Simulation summary

Formula & System & Functional & Remark & Result \\
\hline
rock salt GaN with In on 25% of the cation sites & stress-free, one quasi-random Ga36In12N48 cell & r²SCAN+rVV10 & this method missed its lab check & relative energy with respect to the wurtzite phase 776.5 meV per formula unit \\
amorphous Al2O3 with 7.2 OH groups/nm² & surface O atom (bonded to 2 H; accepting 2 H bonds from O, donating an H bond to O; 0.5 Å above the adsorbate-free surface's top heavy atom) beside reacted MeCHO (bonded to the surface, from which H2O came loose), coverage 0.90 × 10¹⁴ cm⁻² & HSE06 ΔSCF on r²SCAN+rVV10 geometries & one small patch, and a learned potential made the glass; the surface is metastable, as it has a lower form; other products may be lower & O 1s XPS peak position on a binding-energy scale zeroed at the adsorbate-free surface's vacuum level and calibrated with one measured line 538.28 eV; XPS chemical shift of O 1s from the substrate component 2.29 eV \\